Calculations on Zr2NiCu(010) surface (space group No. 11) (8.3 Å film) with PBEsol yield a specific surface energy of 2.0 J m⁻². With MACE-MPA-0 (machine-learned potential), we obtain for LaIrO4(001) surface (space group No. 14) (7.4 Å film) a specific surface energy of 0.9 J m⁻². Calculations on Au4Ag7Sb(110) surface (space group No. 12) (11.2 Å film) with PET-OMAD-S (machine-learned potential) yield a specific surface energy of 1.1 J m⁻². With HISS, we obtain for Ca2Ni(001) surface (space group No. 63) (6.0 Å film) (remark: doubtful: it includes the strain energy of another functional's geometry) a specific surface energy of 0.5 J m⁻². With r2SCAN, we obtain for Ra2AsI(11-20) surface (space group No. 166) (7.4 Å film) a specific surface energy of 0.5 J m⁻². With MACE-MPA-0 (machine-learned potential), we obtain for La3Ni2Si3(110) surface (space group No. 63) (7.6 Å film) a specific surface energy of 1.1 J m⁻². Calculations on Rh2Pt5(001) surface (space group No. 12) (12.2 Å film) with PBEsol yield a specific surface energy of 2.5 J m⁻². Calculations on the (110) surface of LaNi3Zn2 (space group Cmcm) (6.1 Å film) with PBEsol yield a specific surface energy of 1.4 J m⁻². Calculations on Ag2Al(001) surface (space group No. 15) (4.6 Å film) with r2SCAN yield a specific surface energy of 0.9 J m⁻². With r2SCAN, we obtain for the (10-10) surface of Sc2AsTe (space group R-3m) (11.3 Å film) a specific surface energy of 1.3 J m⁻². Calculations on CaZn2Bi2(11-20) surface (space group No. 164) (9.1 Å film) with PBEsol yield a specific surface energy of 0.4 J m⁻². With PBEsol, we obtain for CoIn2(101) surface (space group No. 140) (6.3 Å film) (remark: doubtful: the cells may differ in a second way, such as a distortion that only some of them made, so their differences needn't come from the stated change) a specific surface energy of 1.0 J m⁻². With r2SCAN, we obtain for Ca3AgIn2(110) surface (space group No. 123) (13.1 Å film) a specific surface energy of 0.7 J m⁻². With rev-vdW-DF2, we obtain for MnIr2Al4(0001) surface (space group No. 166) (20.1 Å film) (remark: doubtful: it includes the strain energy of another functional's geometry) a specific surface energy of 1.8 J m⁻². Calculations on Pb5Se2Te3(100) surface (space group No. 139) (6.7 Å film) with r2SCAN yield a specific surface energy of 0.5 J m⁻². With HISS, we obtain for Zn2TaN3(100) surface (space group No. 36) (4.9 Å film) (remark: doubtful: it includes the strain energy of another functional's geometry) a specific surface energy of 1.1 J m⁻².